Co2AlGa in P4/mmm | PET-OMat-S (machine-learned potential) | E_mix (ref. CoGa and CoAl, both Pm3̄m): -0.585 meV atom⁻¹